## bare Ir(111), (cyclopentadienyl)tris(dimethylamido)hafnium adsorbed, 1.02 nm² cell, gas at 10 Pa
transition-state theory on optB88-vdW//r2SCAN+rVV10 results
remark: not checked against measurements; crowded by its periodic images; the adsorbed molecule has a nearly broken bond
log10(θ) at adsorption-desorption equilibrium for the intact molecule, 250 °C, reactions ignored: 0.0

## Si<sub>0.5</sub>Ge<sub>0.5</sub>(100) whose mixed Si-Ge dimers bear OH on Si and H on Ge, on alternating sides of the row, RuO4 adsorbed, 1.22 nm² periodic slab, gas held at 10 Pa
transition-state theory on rev-vdW-DF2//r2SCAN+rVV10 results
remark: not checked against measurements; a lower, reacted state exists; an electron probably moves on adsorption; one random arrangement of the alloy
log10(θ) at adsorption-desorption equilibrium for the intact molecule, 250 °C, reactions ignored: -5.3

## TiN (100), bare, hydridodimethylaluminium adsorbed on a full inhibitor layer of aniline (bound by aniline → C6H6N* + ½ H2; 4.5 per nm²), 1.78 nm² periodic slab, gas held at 10 Pa
transition-state theory on rev-vdW-DF2//r2SCAN+rVV10 results
remark: not checked against measurements; with estimated vibrations
log10(θ) at adsorption-desorption equilibrium for the intact molecule, 250 °C, reactions ignored: -10.8

## amorphous Si3N4 with 4.3 NH2 and 4.3 NH per nm², tetrakis(dimethylamido)hafnium adsorbed on a full inhibitor layer of octylphosphonic acid (bound by OctPO3H2 + NH2* → PC8H18O3* + NH3; 4.3 per nm²), less one molecule per cell,, 1.16 nm² cell, gas at 10 Pa
transition-state theory on r2SCAN+rVV10 results
remark: not checked against measurements; one patch of a glass that a learned potential made; the reference layer relaxed to a lower form; the slab has a lower form; with estimated vibrations
log10(θ) at adsorption-desorption equilibrium for the intact molecule, 250 °C, reactions ignored: -9.7

## amorphous SiO<sub>2</sub> with 4.1 OH per 100 Å² of surface, bis(hexafluoroacetylacetonato)copper adsorbed on a full inhibitor layer of (dimethylamino)trimethylsilane (bound by SiMe3(NMe2) + H* → SiC3H9* + C2H7N; 2.8 per nm²), 1.45 nm² periodic slab, gas held at 10 Pa
transition-state theory on rev-vdW-DF2//r2SCAN+rVV10 results
remark: not checked against measurements; crowded by its periodic images; one patch of a glass that a learned potential made; the slab has a lower form; with estimated vibrations
log10(θ) at adsorption-desorption equilibrium for the intact molecule, 250 °C, reactions ignored: -8.9

## amino-functionalized HfO<sub>2</sub>(001) (monoclinic phase, μ-NH<sub>2</sub> coverage 3.8/nm², μ-OH coverage 3.8/nm²), Mo(CO)6 adsorbed, 1.06 nm² periodic slab, gas held at 10 Pa
transition-state theory on optB88-vdW//r2SCAN+rVV10 results
remark: not checked against measurements; the slab has a lower form
log10(θ) at adsorption-desorption equilibrium for the intact molecule, 250 °C, reactions ignored: -7.5

## clean Ru(0001) surface, H2O adsorbed on a full inhibitor layer of butyl(dimethylamino)dimethylsilane (bound by SiMe2(nBu)(NMe2) → SiC8H20N* + ½ H2; 1.9 per nm²), 1.57 nm² periodic slab, gas held at 10 Pa
transition-state theory on rev-vdW-DF2//r2SCAN+rVV10 results
remark: r2SCAN+rVV10 missed its lab check on layers' densities and losses
log10(θ) at adsorption-desorption equilibrium for the intact molecule, 250 °C, reactions ignored: -9.1

## amorphous Al<sub>2</sub>O<sub>3</sub> with 7.2 OH per 100 Å² of surface, H2 adsorbed on a full inhibitor layer of butyltrihydroxysilane (bound by Si(nBu)(OH)3 + OH* → SiC4H11O3* + H2O; 3.6 per nm²), 1.11 nm² periodic slab, gas held at 10 Pa
transition-state theory on r2SCAN+rVV10 results
remark: this method missed its lab check on layers' densities and losses; one patch of a glass that a learned potential made; the slab has a lower form
log10(θ) at adsorption-desorption equilibrium for the intact molecule, 250 °C, reactions ignored: -7.7

## clean Cu(111) surface, HfCl4 adsorbed on a full inhibitor layer of isopropanol (bound by iPrOH → C3H7O* + ½ H2; 3.4 per nm²), less one molecule per cell,, 1.48 nm² periodic slab, gas held at 10 Pa
transition-state theory on rev-vdW-DF2//r2SCAN+rVV10 results
remark: not checked against measurements; with estimated vibrations
log10(θ) at adsorption-desorption equilibrium for the intact molecule, 250 °C, reactions ignored: -7.2

## clean W(110) surface, MoOF4 adsorbed on a full inhibitor layer of aniline (bound by aniline → C6H6N* + ½ H2; 2.7 per nm²), 1.48 nm² periodic slab, gas held at 10 Pa
transition-state theory on rev-vdW-DF2//r2SCAN+rVV10 results
remark: not checked against measurements; the inhibitors move aside, over an unknown barrier; with estimated vibrations
log10(θ) at adsorption-desorption equilibrium for the intact molecule, 400 °C, reactions ignored: 0.0

## clean Mo(110) surface, H2 adsorbed on a full inhibitor layer of 2,2,6,6-tetramethyl-3,5-heptanedione (enol) (bound by Hthd → C11H19O2* + ½ H2; 1.3 per nm²), 1.54 nm² periodic slab, gas held at 10 Pa
transition-state theory on optB88-vdW//r2SCAN+rVV10 results
remark: r2SCAN+rVV10 missed its lab check on layers' densities and losses; a bond of the adsorbed molecule is much longer than in the gas
log10(θ) at adsorption-desorption equilibrium for the intact molecule, 250 °C, reactions ignored: -6.7

## bare TiSi<sub>2</sub> (C54) (001), (cyclopentadienyl)trimethoxohafnium adsorbed, 1.57 nm² periodic slab, gas held at 10 Pa
transition-state theory on rev-vdW-DF2//r2SCAN+rVV10 results
remark: not checked against measurements; the slab has a lower form
log10(θ) at adsorption-desorption equilibrium for the intact molecule, 250 °C, reactions ignored: 0.0

## clean Co(0001) surface, dicarbonyl(cyclopentadienyl)cobalt adsorbed on a full inhibitor layer of acetylacetone (enol) (bound by Hacac → C5H7O2* + ½ H2; 2.7 per nm²), less one molecule per cell,, 1.47 nm² periodic slab, gas held at 10 Pa
transition-state theory on r2SCAN+rVV10 results
remark: not checked against measurements; with estimated vibrations
log10(θ) at adsorption-desorption equilibrium for the intact molecule, 250 °C, reactions ignored: 0.0

## bare cubic-phase TaN(100) with a distortion, HfCl4 adsorbed on a full inhibitor layer of 3-hexyne (bound by hexyne → C6H9* + ½ H2; 3.2 per nm²), less one molecule per cell,, 1.54 nm² periodic slab, gas held at 10 Pa
transition-state theory on optB88-vdW//r2SCAN+rVV10 results
remark: not checked against measurements; it binds more strongly between the inhibitors; its electronic state is in doubt; the ideal slab's distortion is peculiar to this cell; with estimated vibrations
log10(θ) at adsorption-desorption equilibrium for the intact molecule, 250 °C, reactions ignored: -3.9